{"compound": "Pd₃Bi₂S₂", "space_group": "I2₁3", "method": "r2SCAN", "modulus of rigidity (G) [GPa]": 15.2, "Young's modulus [GPa]": 42.6, "Poisson's ratio": 0.40, "theoretical density [g/cm3]": 9.02, "bulk modulus B [GPa]": 72.3, "universal elastic anisotropy (AU)": 0.28}